Formula & Symmetry & Theory & Bulk elastic modulus [GPa] \\
\hline
Hf2FeCu & P4/mmm & DFT (PBEsol) & 154 \\